Computed values

Q: What does HSE06 (relaxed in HSE06) give for a water interstitial (H2O or 2 OH) in a-InGaZnO4 (low density, 5.24 g cm⁻³) (at a site beside a void where it rests at charge 0 as two hydroxyls, with O bonded to Zn at 2.04 Å, In at 2.15 Å, In at 2.61 Å, and O bonded to Zn at 1.90 Å, Zn at 2.00 Å) (remark: a learned potential made the glass; not checked against measurements, and a related check on crystals missed; one site in one model)?
A: The ΔE(molecule → 2 OH) is -0.51 eV.